{"compound": "Ag1 Al1 Ni2 Te4", "space_group": "#121", "method": "GGA-PBEsol", "lowest zone-center optical phonon frequency (negative if imaginary) [cm-1]": 46.40}
{"compound": "Ag2 Al2 Ge1 Ta1", "space_group": "#139", "method": "HSE", "lowest zone-center optical phonon frequency (negative if imaginary) [cm-1]": -43.62}
{"compound": "Zn3Se2Te", "space_group": "P31m", "method": "PET-OMAD-S (machine-learned potential)", "lowest zone-center optical phonon frequency (negative if imaginary) [cm-1]": 45.53}
{"compound": "RhCuAl2", "space_group": "P4/mmm", "method": "r²SCAN", "lowest zone-center optical phonon frequency (negative if imaginary) [cm-1]": 141.3}
{"compound": "CaAs4", "space_group": "P21/c", "method": "GGA-PBEsol", "lowest zone-center optical phonon frequency (negative if imaginary) [cm-1]": 40.16}
{"compound": "C18H4I4N4S4", "space_group": "P-1", "method": "rVV10", "lowest zone-center optical phonon frequency (negative if imaginary) [cm-1]": 26.91}
{"compound": "Na1 Nb1 O2", "space_group": "#187", "method": "HISS+SOC", "lowest zone-center optical phonon frequency (negative if imaginary) [cm-1]": 140.7}
{"compound": "Al1 Lu4 N1 O8 Si1", "space_group": "#14", "method": "MACE-MPA-0 (machine-learned potential)", "lowest zone-center optical phonon frequency (negative if imaginary) [cm-1]": 53.84}
{"compound": "Nb3 Pd12 Ti1", "space_group": "#164", "method": "GGA-PBEsol", "lowest zone-center optical phonon frequency (negative if imaginary) [cm-1]": 65.13}
{"compound": "Ga2 In1 Lu2 N5", "space_group": "#107", "method": "PET-OMAD-S (machine-learned potential)", "lowest zone-center optical phonon frequency (negative if imaginary) [cm-1]": -215.5}
{"compound": "In1 Ni3", "space_group": "#139", "method": "PET-OMat-S (machine-learned potential)", "lowest zone-center optical phonon frequency (negative if imaginary) [cm-1]": 145.4}
{"compound": "ordered Mg0.4Cd0.2Zn0.4S", "space_group": "#119", "method": "WC", "lowest zone-center optical phonon frequency (negative if imaginary) [cm-1]": 43.38}
{"compound": "thortveitite-type Mn2V2O7", "system": "-2.4% biaxial strain in the (001) plane, other dimensions held", "method": "GGA-PBEsol", "remark": "doubtful: it relaxed to a cell whose proportions differ from the given one's by over 8%", "lowest zone-center optical phonon frequency (negative if imaginary) [cm-1]": 66.05}
{"compound": "Sr2Pd3ZnGa4", "space_group": "P-4m2", "method": "r²SCAN", "lowest zone-center optical phonon frequency (negative if imaginary) [cm-1]": 36.03}
{"compound": "As1 Hg1 P1", "space_group": "#156", "method": "r²SCAN", "remark": "doubtful: it relaxed to a cell whose proportions differ from the given one's by over 8%", "lowest zone-center optical phonon frequency (negative if imaginary) [cm-1]": 12.91}
{"compound": "IrBiTe", "space_group": "Pmn21", "method": "vdW-DF2", "lowest zone-center optical phonon frequency (negative if imaginary) [cm-1]": 64.18}
{"compound": "CSe2", "space_group": "P42/mnm", "system": "at 3 GPa", "method": "r2SCAN+rVV10", "lowest zone-center optical phonon frequency (negative if imaginary) [cm-1]": 56.65}
{"compound": "Co5 Ir1 Ta1 W1", "space_group": "#38", "method": "HSE", "lowest zone-center optical phonon frequency (negative if imaginary) [cm-1]": 102.0}
{"compound": "Br1 Cl1 Pb1", "space_group": "#65", "method": "rev-vdW-DF2", "lowest zone-center optical phonon frequency (negative if imaginary) [cm-1]": -28.02}
{"compound": "RuAl5Cu2", "space_group": "P-6m2", "method": "PET-OMat-S (machine-learned potential)", "lowest zone-center optical phonon frequency (negative if imaginary) [cm-1]": 22.88}
{"compound": "K2RuCl6", "space_group": "P-3m1", "method": "SevenNet-l3i5 (machine-learned potential)", "remark": "doubtful: it relaxed to a cell whose proportions differ from the given one's by over 8%", "lowest zone-center optical phonon frequency (negative if imaginary) [cm-1]": 21.16}
{"compound": "LaCu5", "space_group": "F-43m", "method": "r²SCAN", "lowest zone-center optical phonon frequency (negative if imaginary) [cm-1]": 84.36}
{"compound": "Au1 K2 Li1 Te2", "space_group": "#12", "method": "PET-OMat-S (machine-learned potential)", "lowest zone-center optical phonon frequency (negative if imaginary) [cm-1]": 18.20}
{"compound": "Mn3 Si1", "space_group": "#194", "method": "MACE-MPA-0 (machine-learned potential)", "remark": "not the ground state", "lowest zone-center optical phonon frequency (negative if imaginary) [cm-1]": 69.59}
{"compound": "Al3 Fe4 Ge1", "space_group": "#123", "method": "PET-OMat-S (machine-learned potential)", "lowest zone-center optical phonon frequency (negative if imaginary) [cm-1]": 115.2}
{"compound": "Co4 Ni3", "space_group": "#8", "method": "PET-OMat-S (machine-learned potential)", "lowest zone-center optical phonon frequency (negative if imaginary) [cm-1]": 156.8}
{"compound": "PdAg2Sn4", "space_group": "C2/m", "method": "PET-OMat-S (machine-learned potential)", "lowest zone-center optical phonon frequency (negative if imaginary) [cm-1]": 42.99}
{"compound": "Cd1 Cu1 Ga1 Pt1", "space_group": "#216", "method": "GGA-PBEsol", "lowest zone-center optical phonon frequency (negative if imaginary) [cm-1]": 91.36}
{"compound": "Al1 Co1 Pt1 Ti1", "space_group": "#93", "method": "GGA-PBEsol", "lowest zone-center optical phonon frequency (negative if imaginary) [cm-1]": -39.42}
{"compound": "Fe5Pt3", "space_group": "I-4m2", "method": "MACE-MPA-0 (machine-learned potential)", "lowest zone-center optical phonon frequency (negative if imaginary) [cm-1]": 80.46}
{"compound": "Al1 Nb6 Ti1", "space_group": "#38", "method": "MACE-MPA-0 (machine-learned potential)", "lowest zone-center optical phonon frequency (negative if imaginary) [cm-1]": 102.6}
{"compound": "Hf1 S2 Se2 Sn1", "system": "two-dimensional crystal", "method": "PET-OMat-S (machine-learned potential)", "lowest zone-center optical phonon frequency (negative if imaginary) [cm-1]": 33.13}